With PBEsol on r2SCAN geometries, we obtain for Si dissolved in molybdenum mononitride (MoN) (Pnma) (chemical-potential range limited by precipitation of the pure elements or by vacancies forming spontaneously, without other compounds as competing phases) (remark: the same calculation in r2SCAN missed its lab check; the perfect host can distort, which makes this less sure; may not be converged with the cell's size; this route is in doubt) an equilibrium activation energy of diffusion by Mo vacancies, from its most stable site (Mo-rich) of 3.43 eV and an equilibrium activation energy of diffusion by Mo vacancies, from its most stable site (N-rich) of 2.36 eV.
Calculations on Co dissolved in molybdenum monophosphide (MoP) (P-6m2) (chemical-potential range limited by precipitation of the pure elements or by vacancies forming spontaneously, without other compounds as competing phases) with r2SCAN meta-GGA (remark: this method missed its lab check) yield an equilibrium activation energy of diffusion by Mo vacancies, from its most stable site (Mo-rich) of 5.97 eV and an equilibrium activation energy of diffusion by Mo vacancies, from its most stable site (P-rich) of 4.56 eV.